rhombohedral Cs₄F₈K₃Na (R3̄m) was studied in r2SCAN shifted to the HSE06 gap, where its E_onset (direct absorption, α = 1/μm) equals 7.71 eV, its computed onset–gap separation (E_onset − E_gap) equals 0.16 eV, its E_onset (direct absorption, α = 10/μm) equals 8.46 eV, its coefficient of direct absorption for 589 nm light equals 0.00 per μm and its ideal solar conversion efficiency of a 0.5 micron thick PV cell without phonon-assisted absorption equals 0.0 %.
Within r2SCAN+rVV10 shifted to the HSE06 gap, tetragonal Ba₄PbS₅ (I4) is found to have an E_onset (direct absorption, α = 1/μm) of 3.47 eV, a computed onset–gap separation (E_onset − E_gap) of 0.44 eV, an E_onset (direct absorption, α = 10/μm) of 3.56 eV, a coefficient of direct absorption for 589 nm light of 0.00 per μm and an ideal solar conversion efficiency of a 0.5 micron thick PV cell without phonon-assisted absorption of 1.4 %.
triclinic C₁₇H₁₃N₃O (P1̄) was studied in r2SCAN+rVV10 shifted to the HSE06 gap, where its E_onset (direct absorption, α = 1/μm) equals 3.22 eV, its computed onset–gap separation (E_onset − E_gap) equals 0.07 eV, its E_onset (direct absorption, α = 10/μm) equals 3.98 eV, its coefficient of direct absorption for 589 nm light equals 0.00 per μm and its ideal solar conversion efficiency of a 0.5 micron thick PV cell without phonon-assisted absorption equals 1.7 %.
trigonal Ca₂Cl₆Pb (P3̄1m) was studied in r2SCAN shifted to the HSE06 gap + SOC, where its E_onset (direct absorption, α = 1/μm) equals 4.34 eV, its computed onset–gap separation (E_onset − E_gap) equals 0.09 eV, its E_onset (direct absorption, α = 10/μm) equals 4.60 eV, its coefficient of direct absorption for 589 nm light equals 0.00 per μm and its ideal solar conversion efficiency of a 0.5 micron thick PV cell without phonon-assisted absorption equals 0.0 %.
Within r2SCAN+rVV10 shifted to the HSE06 gap, triclinic C₁₂H₁₇AlK₄O₁₈ (P1̄) is found to have an E_onset (direct absorption, α = 1/μm) of 6.35 eV, a computed onset–gap separation (E_onset − E_gap) of 0.17 eV, an E_onset (direct absorption, α = 10/μm) of 7.04 eV, a coefficient of direct absorption for 589 nm light of 0.00 per μm and an ideal solar conversion efficiency of a 0.5 micron thick PV cell without phonon-assisted absorption of 0.0 %.
monoclinic Br₃H₂Tl (C2/c) was studied in r2SCAN shifted to the HSE06 gap + SOC, where its E_onset (direct absorption, α = 1/μm) equals 4.41 eV, its computed onset–gap separation (E_onset − E_gap) equals 0.11 eV, its E_onset (direct absorption, α = 10/μm) equals 4.49 eV, its coefficient of direct absorption for 589 nm light equals 0.00 per μm and its ideal solar conversion efficiency of a 0.5 micron thick PV cell without phonon-assisted absorption equals 0.0 %.
rhombohedral KBe₂(BO₃)F₂ (potassium fluoroboratoberyllate) (R3̄c) was studied in r2SCAN shifted to the HSE06 gap, where its E_onset (direct absorption, α = 1/μm) equals 8.75 eV, its computed onset–gap separation (E_onset − E_gap) equals 0.62 eV, its E_onset (direct absorption, α = 10/μm) equals 9.91 eV, its coefficient of direct absorption for 589 nm light equals 0.00 per μm and its ideal solar conversion efficiency of a 0.5 micron thick PV cell without phonon-assisted absorption equals 0.0 %.
Within r2SCAN shifted to the HSE06 gap, trigonal CaO₆SiTe (P312) is found to have an E_onset (direct absorption, α = 1/μm) of 5.75 eV, a computed onset–gap separation (E_onset − E_gap) of 0.28 eV, an E_onset (direct absorption, α = 10/μm) of 6.19 eV, a coefficient of direct absorption for 589 nm light of 0.00 per μm and an ideal solar conversion efficiency of a 0.5 micron thick PV cell without phonon-assisted absorption of 0.0 %.
Ca2TeO5 (C2/c) was studied in r2SCAN shifted to the HSE06 gap, where its E_onset (direct absorption, α = 1/μm) equals 4.73 eV, its computed onset–gap separation (E_onset − E_gap) equals 0.26 eV, its E_onset (direct absorption, α = 10/μm) equals 5.55 eV, its coefficient of direct absorption for 589 nm light equals 0.00 per μm and its ideal solar conversion efficiency of a 0.5 micron thick PV cell without phonon-assisted absorption equals 0.0 %.
Within r2SCAN shifted to the HSE06 gap, orthorhombic BBa₂HN₂ (Pnma) is found to have an E_onset (direct absorption, α = 1/μm) of 3.81 eV, a computed onset–gap separation (E_onset − E_gap) of 0.39 eV, an E_onset (direct absorption, α = 10/μm) of 3.93 eV, a coefficient of direct absorption for 589 nm light of 0.00 per μm and an ideal solar conversion efficiency of a 0.5 micron thick PV cell without phonon-assisted absorption of 0.3 %.
12R-F₆FeLiRb₂ was studied in r2SCAN+U shifted to the HSE06 gap, where its E_onset (direct absorption, α = 1/μm) equals 5.75 eV, its computed onset–gap separation (E_onset − E_gap) equals 0.91 eV, its E_onset (direct absorption, α = 10/μm) equals 6.29 eV, its coefficient of direct absorption for 589 nm light equals 0.00 per μm and its ideal solar conversion efficiency of a 0.5 micron thick PV cell without phonon-assisted absorption equals 0.0 %.
Within r2SCAN+U shifted to the HSE06 gap, orthorhombic F₄GeV (Pmn2₁) is found to have an E_onset (direct absorption, α = 1/μm) of 3.38 eV, a computed onset–gap separation (E_onset − E_gap) of 0.27 eV, an E_onset (direct absorption, α = 10/μm) of 5.76 eV, a coefficient of direct absorption for 589 nm light of 0.00 per μm and an ideal solar conversion efficiency of a 0.5 micron thick PV cell without phonon-assisted absorption of 1.9 %.
αII-oxovanadium(V) phosphate was studied in r2SCAN+rVV10 shifted to the HSE06 gap, where its E_onset (direct absorption, α = 1/μm) equals 3.40 eV, its computed onset–gap separation (E_onset − E_gap) equals 0.30 eV, its E_onset (direct absorption, α = 10/μm) equals 3.62 eV, its coefficient of direct absorption for 589 nm light equals 0.00 per μm and its ideal solar conversion efficiency of a 0.5 micron thick PV cell without phonon-assisted absorption equals 1.6 %.
Within r2SCAN+rVV10 shifted to the HSE06 gap, orthorhombic CsDySe₃Zn (Cmcm) (remark: 4f levels left out) is found to have an E_onset (direct absorption, α = 1/μm) of 3.15 eV, a computed onset–gap separation (E_onset − E_gap) of 0.15 eV, an E_onset (direct absorption, α = 10/μm) of 3.73 eV, a coefficient of direct absorption for 589 nm light of 0.00 per μm and an ideal solar conversion efficiency of a 0.5 micron thick PV cell without phonon-assisted absorption of 2.8 %.
rhombohedral CsI₆LaLi₂ (R3̄) was studied in r2SCAN shifted to the HSE06 gap + SOC, where its E_onset (direct absorption, α = 1/μm) equals 4.43 eV, its computed onset–gap separation (E_onset − E_gap) equals 0.49 eV, its E_onset (direct absorption, α = 10/μm) equals 4.78 eV, its coefficient of direct absorption for 589 nm light equals 0.00 per μm and its ideal solar conversion efficiency of a 0.5 micron thick PV cell without phonon-assisted absorption equals 0.0 %.
rhombohedral HoLi₄S₈Tm₃ (R3̄m) was studied in r2SCAN shifted to the HSE06 gap (remark: 4f levels left out), where its E_onset (direct absorption, α = 1/μm) equals 3.99 eV, its computed onset–gap separation (E_onset − E_gap) equals 1.06 eV, its E_onset (direct absorption, α = 10/μm) equals 4.05 eV, its coefficient of direct absorption for 589 nm light equals 0.00 per μm and its ideal solar conversion efficiency of a 0.5 micron thick PV cell without phonon-assisted absorption equals 0.1 %.
C14H15BrN2O2 (C2) was studied in r2SCAN+rVV10 shifted to the HSE06 gap, where its E_onset (direct absorption, α = 1/μm) equals 3.90 eV, its computed onset–gap separation (E_onset − E_gap) equals 0.03 eV, its E_onset (direct absorption, α = 10/μm) equals 3.94 eV, its coefficient of direct absorption for 589 nm light equals 0.00 per μm and its ideal solar conversion efficiency of a 0.5 micron thick PV cell without phonon-assisted absorption equals 0.1 %.
NbAsO4 (P21) was studied in r2SCAN shifted to the HSE06 gap, where its E_onset (direct absorption, α = 1/μm) equals 4.14 eV, its computed onset–gap separation (E_onset − E_gap) equals 0.13 eV, its E_onset (direct absorption, α = 10/μm) equals 4.28 eV, its coefficient of direct absorption for 589 nm light equals 0.00 per μm and its ideal solar conversion efficiency of a 0.5 micron thick PV cell without phonon-assisted absorption equals 0.0 %.
Within r2SCAN shifted to the HSE06 gap, monoclinic Ge₂Li₄MgS₇ (Cc) is found to have an E_onset (direct absorption, α = 1/μm) of 4.01 eV, a computed onset–gap separation (E_onset − E_gap) of 0.17 eV, an E_onset (direct absorption, α = 10/μm) of 4.32 eV, a coefficient of direct absorption for 589 nm light of 0.00 per μm and an ideal solar conversion efficiency of a 0.5 micron thick PV cell without phonon-assisted absorption of 0.0 %.
monoclinic AgCdF₆Sr (C2) was studied in r2SCAN shifted to the HSE06 gap, where its E_onset (direct absorption, α = 1/μm) equals 2.95 eV, its computed onset–gap separation (E_onset − E_gap) equals 0.05 eV, its E_onset (direct absorption, α = 10/μm) equals 5.49 eV, its coefficient of direct absorption for 589 nm light equals 0.00 per μm and its ideal solar conversion efficiency of a 0.5 micron thick PV cell without phonon-assisted absorption equals 1.9 %.
monoclinic C₅H₁₈Cl₃N₅O₃RuS (P2₁) was studied in r2SCAN+rVV10 shifted to the HSE06 gap, where its E_onset (direct absorption, α = 1/μm) equals 4.11 eV, its computed onset–gap separation (E_onset − E_gap) equals 0.70 eV, its E_onset (direct absorption, α = 10/μm) equals 4.50 eV, its coefficient of direct absorption for 589 nm light equals 0.00 per μm and its ideal solar conversion efficiency of a 0.5 micron thick PV cell without phonon-assisted absorption equals 0.2 %.
Within r2SCAN+U shifted to the HSE06 gap, monoclinic CrLaO₆SnSr (Pc) is found to have an E_onset (direct absorption, α = 1/μm) of 4.21 eV, a computed onset–gap separation (E_onset − E_gap) of 0.43 eV, an E_onset (direct absorption, α = 10/μm) of 5.80 eV, a coefficient of direct absorption for 589 nm light of 0.00 per μm and an ideal solar conversion efficiency of a 0.5 micron thick PV cell without phonon-assisted absorption of 0.0 %.
Sr6Nb2O11 (P1) was studied in r2SCAN shifted to the HSE06 gap, where its E_onset (direct absorption, α = 1/μm) equals 5.27 eV, its computed onset–gap separation (E_onset − E_gap) equals 0.22 eV, its E_onset (direct absorption, α = 10/μm) equals 5.52 eV, its coefficient of direct absorption for 589 nm light equals 0.00 per μm and its ideal solar conversion efficiency of a 0.5 micron thick PV cell without phonon-assisted absorption equals 0.0 %.
monoclinic F₆K₅Na (C2/m) was studied in r2SCAN shifted to the HSE06 gap, where its E_onset (direct absorption, α = 1/μm) equals 8.23 eV, its computed onset–gap separation (E_onset − E_gap) equals 0.01 eV, its E_onset (direct absorption, α = 10/μm) equals 8.90 eV, its coefficient of direct absorption for 589 nm light equals 0.00 per μm and its ideal solar conversion efficiency of a 0.5 micron thick PV cell without phonon-assisted absorption equals 0.0 %.